First-principles data

| crystal | space group | system | method | result |
|---|---|---|---|---|
| SnGe7 | Cm | - | GGA-PBEsol | V/N 24 Å³/atom |
| Al3NO3 | R-3m | +2% uniaxial strain along [0001] | GGA-PBEsol | ΔE vs. the undeformed cell 4.875 meV per atom; axial stress under uniaxial loading (tensile positive) 8.816 GPa |